## α-cristobalite SiO2(101) with 4.9 single silanols per nm², band of the antisymmetric N-C stretch of CH3 bonded to N (mixed with the rock of CH3 bonded to N; the lower in wavenumber of 2 such; one mode per cell) at the reacting site after the step O-H* + HfCp(NMe2)3 → O-Hf(NMe2)3* + CpH, 1.6 nm² cell
GGA-PBEsol results
remark: not checked against measurements; the product may have lower forms; rough, from few k-points
total in-plane IR intensity per cell (both components added): 12 km/mol

## NbAl3 (I4/mmm), dissolved Ca, rich limits set by the pure elements or spontaneous vacancies, ignoring other compounds
RPBE on r2SCAN geometries results
remark: the same calculation in r2SCAN missed its lab check
equilibrium Ea for Al-vacancy-assisted diffusion from the ground-state site, Nb-rich: 2.78 eV
equilibrium Ea for Al-vacancy-assisted diffusion from the ground-state site, Al-rich: 5.00 eV

## non-crystalline In–Ga–Zn oxide with [In]:[Ga]:[Zn] = 2:3:1, In atom (bonded to 6 O; 2.56 Å from the defect) at an O vacancy holding two H (charge +2; as one H on metal and a hydroxyl; the missing O was bonded to 2 In and 1 Ga; nearest metals Ga at 1.8 Å, In at 2.1 Å, In at 2.5 Å, Ga at 2.9 Å and Zn at 3.1 Å)
r²SCAN results
remark: not checked against measurements; a learned potential made the glass; without the cell's charged background, about 0.2 eV higher per unit of positive charge; with the core hole its sign may differ
initial-state In 1s core-level binding energy shift relative to the In average in the defect-free film: 0.17 eV
change in the atom's initial-state In 1s binding energy on introducing the defect: 0.39 eV

## GaN (P63mc), H on N's site at the threading edge (a-type) dislocation, Burgers vector 1/3⟨11-20⟩, line along [0001], glide plane (1-100), core structure: 8 ring, one defect per 10.4 Å of line
r²SCAN results
remark: this method missed its lab check in Si; the clean core has a lower form, which was corrected for; the core shifts or is rebuilt, so it depends on the defects' spacing
defect–dislocation interaction energy, attraction counted as positive, Fermi energy 0.5 eV above the valence band edge: 2.78 eV
defect–dislocation interaction energy, attraction counted as positive, Fermi energy 2.03 eV above the valence band edge: 4.65 eV

## amorphous gallium zinc oxide with an atomic Ga:Zn ratio of 1:5, Zn atom (bonded to 4 O; 3.09 Å from the defect) at interstitial H (charge -1; as a hydroxyl; nearest metals Zn at 2.3 Å, Zn at 2.4 Å, Zn at 2.6 Å, Ga at 2.6 Å and Zn at 2.6 Å)
LAK on r2SCAN geometries results
remark: such values missed their lab check; a learned potential made the glass; metals trap two of the electrons, and in HSE06 such forms are almost never as stable as charge +1; includes a lasting rearrangement of the glass; the sign means little, as η is near 1
electric quadrupole interaction constant C_Q(⁶⁷Zn): 13.2 MHz

## Si2H6* + Br* → SiH3SiH2* + HBr* step on Sc/Si-terminated ScSi(010) in the c < a < b axis setting
optB88-vdW//rev-vdW-DF2 results
remark: the same calculation in rev-vdW-DF2 missed its lab check; no saddle, and the path may rise further
ΔE_max of the proposed path vs. separately adsorbed reactants: 3.10 eV

## isolated slab with 6 metal-atom layers built from bulk ferroelectric Pca21 Hf0.5Zr0.5O2 in the (001) orientation, polar axis c, Hf and Zr in alternate planes, 1×2 cell, with 2 × (OH⁻ added on the positive face and H⁺ added on the negative face), doped with 1 Y for Hf and 1 interstitial H per 53 Å² cell, dopants in the outermost cation layer at the polarization's negative face
r2SCAN+rVV10 results
remark: this method missed its lab check
E_seg(Y) relative to the slab's central layers (negative means segregation is preferred): -1.645 eV per Y

## hydroxylated m-HfO2(-111) (2.3 terminal OH and 2.3 μ-OH per nm²), gain peak (mostly the S-O stretch of O bonded to S) in the infrared difference spectrum (after less before, reacting groups only, field normal to the surface, 20 cm-1 line width) of the step OH* + MeSO3H → O3SMe* + H2O, cell area 1.3 nm²
r2SCAN+rVV10 results
remark: such values missed their lab check in r2SCAN+rVV10; the product may have lower forms
harm. freq.: 1252 cm-1